Task: estimate the r2SCAN+rVV10 result for HBr/anatase-TiO2(001) (coverage 5.5 nm⁻², clean starting surface) (lateral cell area of 1.28 nm²) (remark: a rebuilt layer, which a real surface needn't reach; from a provisional projection; the starting surface has a lower form).
Answer: arithmetic mean of the H-O ICOHP over added H atoms bonded to 1 O -8.85 eV and mean ICOBI per H–O bond, added H with 1 O neighbors 0.71

Q: What does r2SCAN+rVV10 give for the HBr/α-Al2O3(1-102) adsorption system (4.1 molecules nm⁻², initially clean surface) (lateral cell area of 1.22 nm²) (remark: from a provisional projection)?
A: The arithmetic mean of the H-O ICOHP over added H atoms bonded to 1 O is -8.42 eV and the mean ICOBI per H–O bond, added H with 1 O neighbors is 0.68.